1. O vacancy with added Cl near the amorphous HfO₂/amorphous In₂O₃ interface, 6.5 Å from interface 1 on the amorphous In₂O₃ side: HSE06 (remark: one site in one model; shallow levels aren't counted) stable charge q between the valence and conduction band edges of a-In₂O₃ 1 e